First-principles data

Calculations on the reaction Co(cyclo[CCHCHCHCH])(CO)2* → Co(CO)2* + cyclo[CCHCHCHCH]* on Co/Si-terminated CoSi(100) with RPBE//rev-vdW-DF2 (remark: the barrier may be far too high, as the path may not begin at the reactant's lowest pose; only an estimate, as no saddle converged) yield a reaction barrier measured from the adsorbed reactant of 0.83 eV. With r2SCAN+rVV10, we obtain for Ti(NMe2)4 adsorbed on amorphous InGaZnO4 with 6.9 OH per nm² (coverage 0.86 per nm², intact) (remark: one small patch, and a learned potential made the glass; the surface is metastable, as it has a lower form) a surface preparation energy (distortion to the adsorption geometry) of 1.30 eV, an E(adsorbate in adsorbed geometry) − E(relaxed free adsorbate) of 1.42 eV, an interaction energy between the distorted adsorbate and distorted surface of -4.99 eV and a dispersion component of the adsorption energy from the nonlocal correlation functional of -0.95 eV.